compound & case & method & remark & result \\
\hline
rearranged form of amorphous SiO2 with F & one impact of a neutral 25 eV F atom, incident along the normal, on a line that passes 0.56 Å from F 1.4 Å below the top and 0.92 Å from Si 2.3 Å below the top, slab at 0 K, depths below the host's highest atom, negative above it & r2SCAN molecular dynamics & one trajectory, not a mean; a learned potential made the glass & E$_{kin}$,slab(t = 0.6 fs) 0.00 eV; E$_{kin}$,slab(t = 4.5 fs) 0.00 eV; E$_{kin}$,slab(t = 8.5 fs) 0.02 eV; E$_{kin}$,slab(t = 13.8 fs) 5.60 eV; E$_{kin}$,slab(t = 21.3 fs) 17.22 eV; E$_{kin}$,slab(t = 29.9 fs) 14.60 eV \\
Si(100)-(2×1), with one Br on each dimer atom & one impact of a neutral 25 eV Kr atom, incident along the normal, on a line that passes 0.93 Å from Br 2.1 Å above the top and 0.70 Å from Si at the top, slab at 0 K, depths below the host's highest atom, negative above it & r2SCAN molecular dynamics & one trajectory, not a mean & E$_{kin}$,slab(t = 69.5 fs) 14.96 eV; E$_{kin}$,slab(t = 106.9 fs) 10.93 eV; E$_{kin}$,slab(t = 190.9 fs) 8.42 eV; E$_{kin}$,slab(t = 307.9 fs) 6.41 eV; E$_{kin}$,slab(t = 373.9 fs) 7.35 eV; E$_{kin}$,slab(t = 415.9 fs) 8.55 eV \\